| Formula | System | Theory | Remark | Transition level above valence band of amorphous HfO2 (-1/-2) [eV] |
|---|---|---|---|---|
| oxygen vacancy near the a-HfO$_2$/a-SiO$_2$ interface | z = 0.8 Å into amorphous SiO$_2$, with z = 0 at interface 1 | TASK | one site in one model; a metastable level in HSE06; a nearby site is lower; a lower state of another sort isn't counted; includes a wider rearrangement of the stack; an unsure charge correction; the same calculation in HSE06 missed its lab check | 4.11 |